Calculated properties

gamma′-Ni3Al [Pm-3m, #221] by PBEsol => density of states within about 0.2 eV of the Fermi energy 0.917 states/eV per atom, mean carrier speed at the Fermi energy 2.367 10⁵ m/s, spin polarization near EF -37.31 %, VRH shear modulus G 93.73 GPa, VRH-averaged elastic modulus E 243.5 GPa, elastic stiffness coefficient c11 267.5 GPa; vs lab value: shear modulus 77.3 GPa (L1_2), Young's modulus 200 GPa (L1_2, 298 K), C11 230 GPa (L1_2, extrapolated to 0 K)
epsilon-Cu3Sn [Pmmn, #59], uniaxial strain ∥ [010]: +2.4% by r2SCAN => density of states within about 0.2 eV of the Fermi energy 0.251 states/eV per atom, E_strain 2.259 meV per atom, uniaxial stress (tension positive) 2.220 GPa
Heusler TiNi2Al by LDA => density of states within about 0.2 eV of the Fermi energy 0.840 states/eV per atom, mean carrier speed at the Fermi energy 3.093 10⁵ m/s
tetragonal Au3Cd [I4/mmm, #139], +2% strain along [110], no Poisson relaxation by BEEF-vdW => density of states within about 0.2 eV of the Fermi energy 0.299 states/eV per atom, mean carrier speed at the Fermi energy 13.42 10⁵ m/s, E_strain 2.627 meV per atom, uniaxial stress (tension positive) 2.256 GPa
ZrSi2 [P6422] by HSE06 => density of states within about 0.2 eV of the Fermi energy 0.312 states/eV per atom
tetragonal Mn2B [I4/mcm, #140], +3% strain along [100], no Poisson relaxation by LDA => density of states within about 0.2 eV of the Fermi energy 0.838 states/eV per atom
cubic Nb3Ir [Pm-3n, #223], under biaxial strain of +2.4% in the (111) plane, other dimensions fixed by r2SCAN => density of states within about 0.2 eV of the Fermi energy 0.590 states/eV per atom, E_strain 28.64 meV per atom, avg. in-plane stress (+ = tension) 11.20 GPa
tetragonal Sb5Te2 [I4/mmm, #139] by r²SCAN+rVV10 => density of states within about 0.2 eV of the Fermi energy 0.410 states/eV per atom
rhombohedral CaPtGe2 [R-3m, #166] by HSE06 => density of states within about 0.2 eV of the Fermi energy 0.237 states/eV per atom, mean carrier speed at the Fermi energy 9.515 10⁵ m/s
MgZn2 [C2/c], +0.5% biaxial strain in the (001) plane by PBEsol => density of states within about 0.2 eV of the Fermi energy 0.255 states/eV per atom, E_strain -0.114 meV per atom
tetragonal V5Cr3 [P4/mmm, #123], uniaxial strain ∥ [110]: +2% by rSCAN => density of states within about 0.2 eV of the Fermi energy 1.082 states/eV per atom
tetragonal NiCo3Al4 [P4/mmm, #123] by PBEsol => density of states within about 0.2 eV of the Fermi energy 0.565 states/eV per atom, VRH shear modulus G 90.19 GPa, VRH-averaged elastic modulus E 233.2 GPa, elastic stiffness coefficient c11 288.1 GPa, elastic stiffness coefficient c12 117.2 GPa, elastic stiffness coefficient c13 167.1 GPa
hexagonal SrNiCuSi [P6_3mc, #186] by HSE06 => density of states within about 0.2 eV of the Fermi energy 0.329 states/eV per atom
tetragonal Ca5Pb4Al [P4/mmm, #123], pressure: 1 GPa by r2SCAN => density of states within about 0.2 eV of the Fermi energy 0.354 states/eV per atom
Cu2NiAl2B2 [Cmmm] by PBEsol => density of states within about 0.2 eV of the Fermi energy 0.315 states/eV per atom
tetragonal Sr2FeIr4Ge3 [P-4m2, #115] by r2SCAN => density of states within about 0.2 eV of the Fermi energy 0.488 states/eV per atom, spin polarization near EF -28.83 %, highest spin moment of any atom 3.242 μB
tetragonal TaIr3Al2 [P4/mmm, #123], pressure: 5 GPa by HSE06 => density of states within about 0.2 eV of the Fermi energy 0.219 states/eV per atom
rhombohedral Zn3Al4Ga [R-3m, #166], [1-100], [11-20] shear strain component = +2.4% by LDA => density of states within about 0.2 eV of the Fermi energy 0.345 states/eV per atom
trigonal Zr3NbMg2C2 [P3m1, #156] by LDA => density of states within about 0.2 eV of the Fermi energy 0.896 states/eV per atom
Sc4RuCu2Zn [R-3m], on the lattice of Sc4RuPd2Zn by HSE06 => density of states within about 0.2 eV of the Fermi energy 0.523 states/eV per atom
orthorhombic CoRhPtNi [Pmmm, #47] by LDA => density of states within about 0.2 eV of the Fermi energy 1.496 states/eV per atom, mean carrier speed at the Fermi energy 2.865 10⁵ m/s, spin polarization near EF -22.78 %, highest spin moment of any atom 1.700 μB
tetragonal Ti2Mn2VFeAl2 [P-4m2, #115] by PBEsol+SOC (remark: doubtful) => density of states within about 0.2 eV of the Fermi energy 1.148 states/eV per atom, highest spin moment of any atom 2.476 μB, largest magnitude of the atomic orbital moment μL 0.059 μB
tetragonal MoFe2AuN [P4/mmm, #123] by PBEsol => density of states within about 0.2 eV of the Fermi energy 0.944 states/eV per atom, spin polarization near EF -42.10 %, highest spin moment of any atom 2.383 μB, orbital magnetic moment μL of the most magnetic species 0.075 μB
orthorhombic LaPt4In [Cmmm, #65] by PBEsol => density of states within about 0.2 eV of the Fermi energy 0.392 states/eV per atom